1. tetragonal Ni-Pt-Zn compound Ni$_{5}$PtZn$_{2}$ (No. 139), (100) slab: r²SCAN surface energy 2.0 J m-2
2. Pd4Al3Sn (P21): PBEsol volume per atom 15 A^3/atom
3. tetragonal scandium hafnium nitride (Sc$_{4}$Hf$_{3}$N$_{8}$) (No. 139), He$_{i}$: r²SCAN He binding energy (one added atom) -0.70 eV, volume occupied by a single inserted He atom 3.6 Å3, change in total magnetic moment of the cell on adding one He atom 0.00 μB
4. cubic yttrium nickel oxide (Y$_{2}$Ni$_{2}$O$_{7}$) (No. 227): HSEsol calculated lowest direct bandgap 1.93 eV, crystal density 5.96 g/cm³, signed distance to the hull of all other phases (positive above) 102 meV atom⁻¹
5. CsInO2 (R-3m): HSE06 calculated band gap 3.6 eV
6. tetragonal LiLa$_{3}$Ta$_{2}$O$_{8}$F$_{4}$ (No. 88): r²SCAN ΔE$_{f}$ -3.7 eV atom⁻¹
7. orthorhombic PaO(BO$_{3}$) (No. 51), (001) slab: r²SCAN+rVV10 surface energy 1.1 J m-2
8. SrMgSn2O6 (R3): r²SCAN+rVV10 crystal density 5.99 g/cm³, signed distance to the hull of all other phases (positive above) 80 meV atom⁻¹, cohesive energy per atom 5.14 eV atom⁻¹
9. cubic LaAgBiSb$_{3}$O$_{11}$ (No. 195): r²SCAN crystal density 7.52 g/cm³, signed distance to the hull of all other phases (positive above) 29 meV atom⁻¹, cohesive energy per atom 4.58 eV atom⁻¹
10. Pb$_{2}$Gd$_{2}$O$_{7}$ pyrochlore, (331) slab: r²SCAN (remark: may be polar) surface energy 1.2 J m-2
11. tetragonal scandium zirconium carbide (Sc$_{4}$Zr$_{4}$C$_{7}$) (No. 139): r²SCAN shear modulus of elasticity 125 GPa, modulus of elasticity in tension 303 GPa
12. hexagonal Li-Pt-Bi compound LiPtBi (No. 194): r²SCAN+rVV10 (remark: with spin-orbit coupling) signed distance to the hull of all other phases (positive above) 80 meV atom⁻¹
13. rhombohedral Ti$_{2}$CN (No. 166), (10-14) slab: r²SCAN hydrogen adsorption energy calculated with the r²SCAN functional 0.09 eV
14. trigonal Ca$_{15}$Mg$_{6}$Sb$_{4}$As$_{2}$S$_{12}$ (No. 143): r²SCAN+rVV10 calculated band gap 1.2 eV
15. monoclinic barium iridium phosphide (BaIr$_{2}$P$_{2}$) (No. 15), (110) slab: r²SCAN electron work function 2.4 eV
16. Sr3Au2 (R-3): r²SCAN+rVV10 shear modulus of elasticity 12 GPa, modulus of elasticity in tension 33 GPa
17. tetragonal sodium iridium oxide (Na$_{2}$Ir$_{2}$O$_{7}$) (No. 109), (112) slab: r²SCAN surface energy 1.0 J m-2
18. orthorhombic Sc$_{2}$B$_{3}$C (No. 51): r²SCAN ΔE$_{f}$ -0.8 eV atom⁻¹
19. monoclinic TaS$_{2}$Cl$_{2}$ (No. 12): HSE06 calculated lowest direct bandgap 2.45 eV
20. triclinic K$_{2}$Mo$_{2}$O$_{7}$ (potassium dimolybdate) (No. 2): PBEsol calculated lowest direct bandgap 3.40 eV, calculated energy gap including spin-orbit interaction 3.39 eV
21. Sc5Ge4 (P41212): r²SCAN shear modulus of elasticity 51 GPa, modulus of elasticity in tension 129 GPa
22. orthorhombic Rb$_{6}$Al$_{3}$H$_{4}$F$_{11}$ (No. 25): HSE06 calculated band gap 6.9 eV
23. monoclinic thallium titanium tantalum oxide (TlTiTaO$_{6}$) (No. 14): r²SCAN+U ΔE$_{f}$ -2.6 eV atom⁻¹
24. ErPd3Ge2 (C2/m, monoclinic): r²SCAN crystal density 10.11 g/cm³, signed distance to the hull of all other phases (positive above) 1 meV atom⁻¹, electronic DOS g(E$_{F}$) 0.46 per eV per atom